Simulation summary

With hybrid DFT (HSE06), we obtain for Sc5As4S (110) [I4/m] (t_film = 12.0 Å) (remark: doubtful: it includes the strain energy of another functional's geometry) a surface energy σ of 1.18 J m-2.
With BEEF-vdW, we obtain for Be2Ag4SiGeTe8 [Amm2] a DOS near EF (about ±0.4 eV) of 0.308 states/eV per atom and a formation energy referenced to the I-42m phases of BeAg2SiTe4 and BeAg2GeTe4 of 1.243 meV atom⁻¹.
Calculations on CdPb3SSeTe2 [Fmmm] with DFT-PBEsol yield an E_form of -0.39 eV per atom.
Calculations on Pd15AuIn8 [Cm] with hybrid DFT (HSE06) yield a DOS near EF (about ±0.4 eV) of 0.291 states/eV per atom.
Calculations on the point defect Hg_Au in PdAu2In [P4/mmm] (sublattice concentration 1/16) with DFT (r2SCAN) yield an a-axis lattice constant of 4.105 Å, a unit-cell edge length c of 4.176 Å, an average nearest-neighbor distance at the 12-coordinate dopant site of 2.943 Å and a per-atom volume change ΔV/V0 of 0.753 %.
With DFT (r2SCAN), we obtain for Sc3PdNi2 [P4/mmm] a calculated band-gap energy of 0.00 eV.
Calculations on the neutral point defect O_i in CsCl-type ScPd (supercell size: 32 atoms) with DFT (r2SCAN) yield a displacement d_max of the most displaced host atom of 0.539 Å.
With DFT-PBEsol, we obtain for Sc2Mn2SiGe [Pmn21] (remark: not the ground state) an E_form of -0.61 eV per atom.
Calculations on the (100) surface of ZrMn2B2 [I4/mmm] (11.8 Å film) with DFT-PBEsol yield a DOS near EF (about ±0.2 eV) of 0.756 states/eV per atom, a degree of spin polarisation around EF of 30.69 % and a maximum local spin moment of 2.495 μ_B.
With vdW-DF3-opt2, we obtain for YWB4 (010) [Pbam] (t_film = 17.4 Å) a work function φ of 4.51 eV.
With DFT (LDA), we obtain for TaSnS2Se2 [P-1] a DOS near EF (about ±0.4 eV) of 0.334 states/eV per atom.
Calculations on the point defect Ag_Pd in Zr3PtPd2Zn3 [P31m] (sublattice concentration 1/6) with hybrid DFT (HSE06) (remark: doubtful: it includes the strain energy of another functional's geometry) yield a substitution energy E_sub of 1.77 eV.
With DFT (r2SCAN), we obtain for the point defect Nb_Hg in stannite Cu2HgGeS4 (sublattice concentration 1/5) a total magnetic moment per cell of 1 μ_B and a maximum local spin moment of 0.714 μ_B.
With hybrid DFT (HSE06), we obtain for ZnIn2SnAs4 [I-42m] a calculated width of the largest electronic gap close to EF of 0.528 eV and a calculated energy gap between occupied and unoccupied states of 0.528 eV.
Calculations on a sheet of ZrSn3S7Se [Pm] (2 layers) with HLE17 yield an electron band mass of 0.44 m_0.
Calculations on the neutral point defect V_Sr (11-fold site) in Sr6PtBi2 [P-62m] (supercell size: 27 atoms) with DFT (r2SCAN) yield a DOS near EF (about ±0.4 eV) of 0.579 states/eV per atom.
With N12, we obtain for the neutral point defect V_S in Ba3In2O4S2 [I4/mmm] (supercell size: 33 atoms) a total magnetic moment per cell of 0.083 μ_B and a maximum local spin moment of 0.016 μ_B.
Calculations on Mg2LaZn4 [I4/mmm] with BEEF-vdW (remark: doubtful: it includes the strain energy of another functional's geometry) yield an E_form of -0.24 eV per atom.
With optB88-vdW, we obtain for a neutral Ir vacancy in LaIrIn4 [Pmma] (24-atom cell) (remark: doubtful: the average over energy may be far from the value at the Fermi level itself, and can even change the other way) a DOS near EF (about ±0.4 eV) of 0.432 states/eV per atom.
With DFT (r2SCAN), we obtain for KHBr2 (11-20) [P63/mmc] (t_film = 5.1 Å) a calculated band-gap energy of 5.55 eV.
With hybrid DFT (HSE06), we obtain for the neutral point defect V_Cr in TaWCr2 [Fm-3m] (supercell size: 32 atoms) a DOS near EF (about ±0.4 eV) of 0.607 states/eV per atom.
With DFT (r2SCAN), we obtain for Ca2Ag (110) [Pnma] (t_film = 3.5 Å) a work function φ of 2.69 eV.
Calculations on Se substituting for Si in SiN2 [Pa-3] (1 in 16) with DD-r²SCANH yield a calculated width of the largest electronic gap close to EF of 3.737 eV and a calculated energy gap between occupied and unoccupied states of 3.737 eV.
With DFT (r2SCAN), we obtain for S substituting for O (site 1 of 5) in monoclinic InVO4 [C2/m] (1 in 32) a substitution energy E_sub of 3.43 eV.
Calculations on Y2Au2Bi (101) [P4/mbm] (t_film = 10.3 Å) with EV93 yield a work function φ of 2.87 eV.
With hybrid DFT (HSE06), we obtain for MgTiIrPt (100) [I-4m2] (t_film = 6.2 Å) (remark: doubtful: it includes the strain energy of another functional's geometry) a surface energy σ of 2.17 J m-2.
Calculations on the neutral point defect Kr_i in Bi2InSe4I [C2/m] (24-site supercell, all Δμ = 0 relative to the elemental phases) with DFT-PBEsol yield an energy of formation of 2.18 eV.
With hybrid DFT (HSE06), we obtain for the point defect Si_As (next to 2 Al and 2 In) in In4AlPAs4 [I-4m2] (sublattice concentration 1/12) (remark: doubtful: it includes the strain energy of another functional's geometry) a substitution energy E_sub of 2.28 eV.
With hybrid DFT (HSE06), we obtain for In2Al2P3As [P3m1] a V/N of 23.6 Å³ per atom.
Calculations on Sr2PdIn2Sn4 (101) [I4/mmm] (t_film = 5.7 Å) with r²SCAN+D3(BJ)-ATM yield a work function φ of 3.21 eV.
Calculations on the point defect Cl_O in Sr5Bi2O2 [P4/mmm] (sublattice concentration 1/8) with WC yield a calculated width of the largest electronic gap close to EF of 0.714 eV and a calculated energy gap between occupied and unoccupied states of 0.000 eV.
Calculations on the neutral point defect V_F (site 3 of 3) in SrCuNiF6 [C2] (supercell size: 27 atoms) with LC-ωPBE yield a calculated energy gap between occupied and unoccupied states of 5.047 eV, a total magnetic moment per cell of 8 μ_B and a maximum local spin moment of 1.783 μ_B.